DFT results

Compound & Symmetry & System & Functional & Remark & Result \\
\hline
monoclinic hafnium dioxide & - & W interstitial defect, charge -1, spin 1/2, about C1 symmetry, nucleus: O with 3 Hf at 2.13 to 2.21 Å and 1 W at 2.14 Å, 2.14 Å from the atom with the most spin & PBEsol on HSE06 geometries & - & a$_{iso}$(¹⁷O) 0.43 MHz; axial component of the ¹⁷O hyperfine tensor, (A∥ − A$_{iso}$)/2 -3.86 MHz; spin density integrated over the atom's Voronoi cell 0.038 electrons \\
theta-aluminium oxide & - & substitutional F on the O site, charge 0, spin 1/2, on the O site with 3 Al at a mean 1.79 Å, about Cs symmetry, nucleus: O with 3 Al at 1.75 to 1.87 Å, 1.75 Å from the atom with the most spin, mean of 2 alike & PBEsol on HSE06 geometries & this charge is never the stable one & a$_{iso}$(¹⁷O) -71.0 MHz; axial component of the ¹⁷O hyperfine tensor, (A∥ − A$_{iso}$)/2 -5.89 MHz; nuclear quadrupole coupling constant of ¹⁷O 2.54 MHz; spin density integrated over the atom's Voronoi cell 0.050 electrons \\
α-quartz silicon dioxide & P3$_{2}$21, No. 154 & complex of substitutional N on the O site and a Cu interstitial defect, charge -1, spin 1/2, about C1 symmetry, nucleus: O with 2 Si at 1.60 to 1.65 Å, 3.37 Å from the atom with the most spin & HSE06 hybrid DFT & this charge is never the stable one & a$_{iso}$(¹⁷O) -15.1 MHz; axial component of the ¹⁷O hyperfine tensor, (A∥ − A$_{iso}$)/2 -2.84 MHz; nuclear quadrupole coupling constant of ¹⁷O -5.34 MHz; η$_{Q}$ 0.45; spin density integrated over the atom's Voronoi cell 0.019 electrons; s contribution to the site's PAW-sphere spin magnetisation 0.002 electrons \\